First-principles data

With r2SCAN-D4//ωB97X-D3(BJ), we obtain for the gas-phase dissociative electron attachment e⁻ + W(O)Me → WO⁻ + CH3 (remark: not checked against measurements) a thermochemical threshold Eth(0 K) of 1.83 eV.
Calculations on the gas-phase dissociative electron attachment e⁻ + SiH(OMe)3 → Si(OMe)3 + H⁻ with PBE0-D3(BJ)//ωB97X-D3(BJ) (remark: not checked against measurements) yield a thermochemical threshold Eth(0 K) of 3.33 eV.
With r2SCAN-D4//ωB97X-D3(BJ), we obtain for dissociative electron ionisation of an isolated OsF molecule into Os⁺, neutral F and 2 outgoing electrons (remark: not checked against measurements; includes a large, rough spin-orbit shift) a thermochemical threshold Eth(0 K) of 13.04 eV.
Calculations on the gas-phase dissociative electron attachment e⁻ + Ru(MeCp)(dmpd) → Ru(dmpd) + MeCp⁻ (dmpd: 2,4-dimethylpentadienyl) with B2GP-PLYP-D3(BJ)//ωB97X-D3(BJ) (remark: not checked against measurements) yield a thermochemical threshold Eth(0 K) of 4.09 eV.
With PBE0-D3(BJ)//ωB97X-D3(BJ), we obtain for the gas-phase dissociative electron attachment e⁻ + AsMe2(NCO) → AsMe(NCO)⁻ + CH3 (remark: not checked against measurements) a thermochemical threshold Eth(0 K) of 1.39 eV.
With PBE0-D3(BJ)//ωB97X-D3(BJ), we obtain for the gas-phase dissociative ionization e⁻ + SnMe(CF3) → SnMe + CF3⁺ + 2 e⁻ (remark: not checked against measurements) a thermochemical threshold Eth(0 K) of 11.41 eV.
With PBE0-D3(BJ)//ωB97X-D3(BJ), we obtain for dissociative ionization of gaseous SiF₃(O₂CH) by electron impact to give SiF₃, rearranged O₂CH⁺ and 2 outgoing electrons (remark: not checked against measurements) a thermochemical threshold Eth(0 K) of 12.78 eV.
Calculations on the gas-phase dipolar dissociation e⁻ + Mo(CO)₄(PF₃) → Mo(CO)₃(PF₃)⁻ + CO⁺ + e⁻ with PBE0-D3(BJ)//ωB97X-D3(BJ) (remark: not checked against measurements) yield a thermochemical threshold Eth(0 K) of 13.85 eV.
With r2SCAN-D4//ωB97X-D3(BJ), we obtain for the gas-phase dissociative ionization e⁻ + ZnF(OH) → ZnF⁺ + OH + 2 e⁻ (remark: not checked against measurements) a thermochemical threshold Eth(0 K) of 13.67 eV.
With r2SCAN-D4//ωB97X-D3(BJ), we obtain for the gas-phase dissociative ionization e⁻ + TeMeCl → TeCl + CH3⁺ + 2 e⁻ (remark: not checked against measurements) a thermochemical threshold Eth(0 K) of 12.19 eV.
Calculations on the gas-phase dissociative electron attachment e⁻ + WF5(NHtBu) → WF5 + NHtBu⁻ with r2SCAN-D4//ωB97X-D3(BJ) (remark: not checked against measurements) yield a thermochemical threshold Eth(0 K) of 2.79 eV.
Calculations on dissociative ionization of gaseous TaCl₄(OSiH₃) to TaCl₄⁺ + SiH₃O + 2e⁻ by electron impact with ωB97M-V//ωB97X-D3(BJ) (remark: not checked against measurements) yield a thermochemical threshold Eth(0 K) of 11.88 eV.